{"compound": "gas-phase protolysis Mo(CH2CHCH2)Cp(CO)2 + HCl → Mo(CH2CHCH2)Cl(CO)2 + CpH", "method": "r2SCAN-D4//ωB97X-D3(BJ)", "remark": "the same calculation in ωB97M-V missed its lab check on transition metals' reaction enthalpies", "reaction enthalpy at 298 K [kJ/mol]": 101.2}
{"compound": "gas-phase reaction Al(hfac)I2 → AlI2 + hfac", "system": "hfac: hexafluoroacetylacetonate", "method": "rev-vdW-DF2//PBE0-D3(BJ)", "remark": "not checked against measurements", "reaction enthalpy at 298 K [kJ/mol]": 521.0}
{"compound": "homogeneous gas reaction in which RhCl(PF3)2 oxidatively adds N2H4 to afford Rh(NH2)2Cl(PF3)2", "method": "ωB97M-V//ωB97X-D3(BJ)", "remark": "this method missed its lab check on transition metals' reaction enthalpies; a species has a lower, rearranged form; the path may end in a higher isomer of the product; a species is a high-lying triplet, not what would really form", "reaction enthalpy at 298 K [kJ/mol]": 6.7, "Gibbs energy of reaction at 100 °C and 1 bar [kJ/mol]": 62.6, "Gibbs energy of reaction at 200 °C and 1 bar [kJ/mol]": 77.5, "Gibbs energy of reaction at 300 °C and 1 bar [kJ/mol]": 91.9, "Gibbs energy of reaction at 400 °C and 1 bar [kJ/mol]": 105.9}
{"compound": "gas-phase reaction between MoO2Cl2 and H2 yielding the addition product MoH(O)(OH)Cl2", "method": "PW6B95-D3(BJ)//ωB97X-D3(BJ)", "remark": "not checked against measurements", "reaction enthalpy at 298 K [kJ/mol]": 61.8}
{"compound": "gas-phase reaction MoOCl2 → MoCl2 + O", "method": "rev-vdW-DF2//PBE0-D3(BJ)", "remark": "not checked against measurements", "reaction enthalpy at 298 K [kJ/mol]": 723.1}
{"compound": "gas-phase reaction GeMe3(NEt2) → GeHMe3 + EtN=CHMe", "method": "ωB97M(2)//PBE0-D3(BJ)", "remark": "not checked against measurements", "reaction enthalpy at 298 K [kJ/mol]": 82.0}
{"compound": "gas-phase reaction BMe2(iPr) → BHMe2 + propene", "method": "ωB97M(2)//PBE0-D3(BJ)", "remark": "not checked against measurements", "reaction enthalpy at 298 K [kJ/mol]": 122.3}
{"compound": "vapor-phase conversion of Ru(C6H6) and N2O to RuO(C6H6) and N2 via oxygen transfer", "method": "r2SCAN-D4//ωB97X-D3(BJ) (ωB97X-V for some structures)", "remark": "the same calculation in ωB97M-V missed its lab check on transition metals' reaction enthalpies", "reaction enthalpy at 298 K [kJ/mol]": -325.7}
{"compound": "gas-phase reaction HfCpCl3 + Si(NH2)4 → Hf(NH2)CpCl2 + SiCl(NH2)3", "system": "second reactant: a molecular model of an amino group; surface modeled: silicon nitride", "method": "PW6B95-D3(BJ)//ωB97X-D3(BJ)", "remark": "not checked against measurements; the pair has a much lower bound form, so the molecule may stay on the site instead", "reaction enthalpy at 298 K [kJ/mol]": 44.1}
{"compound": "the gas-phase reaction W(C6H6)2 → W(cyclo[CCHCHCHCHCH])(C6H6) + H", "method": "r2SCAN+rVV10//PBE0-D3(BJ)", "remark": "not checked against measurements", "reaction enthalpy at 298 K [kJ/mol]": 386.9}
{"compound": "Ni(CH3N(CH3)CH2C(CH3)O)(dmap) + H2 product channel of the gas-phase Ni(dmap)2 + H reaction", "system": "dmap: 1-dimethylamino-2-propoxide", "method": "r2SCAN-D4//ωB97X-D3(BJ)", "remark": "the same calculation in ωB97M-V missed its lab check on transition metals' reaction enthalpies", "reaction enthalpy at 298 K [kJ/mol]": -83.3}
{"compound": "gas-phase reaction Se(NiPr2)2 → Se(NHiPr)(NiPr2) + propene", "method": "PBE0-D3(BJ)", "remark": "not checked against measurements", "reaction enthalpy at 298 K [kJ/mol]": 66.3, "reaction entropy at 298 K and 1 bar [J/(mol K)]": 193}